The removal of one surface atom as Nb(g) on initially bare Nb(110), after adsorbing 6.5 H per nm² (0.92 nm² cell) was studied in r2SCAN+rVV10 (remark: not checked against measurements; an upper bound), where its removal energy (at the easiest site found, with any ligands taken from the surface) equals 8.20 eV.

Co substituting for Ti in rutile TiO₂ (charge -1, spin 2, about D2h symmetry, nucleus: Ti with 6 O at 1.90 to 1.99 Å, 2.93 Å from the atom with the most spin, mean of 2 alike) was studied in HSE06 (remark: hardly checked against measurements for such a metal; the ground state is unsure), where its isotropic ⁴⁷Ti hyperfine coupling a equals 0.39 MHz and its axial ⁴⁷Ti hyperfine coupling b (A∥ = a + 2b) equals -0.15 MHz.